* monoclinic ZrO2 [P21/c], Ti on Zr's site, charge -1, spin 1/2, about C1 symmetry, nucleus: Zr with 7 O at 2.06 to 2.29 Å, 3.43 Å from the atom with the most spin: DD-PBE0 on HSE06 geometries (remark: not checked against measurements) quadrupole coupling eQVzz/h of ⁹¹Zr -20.4 MHz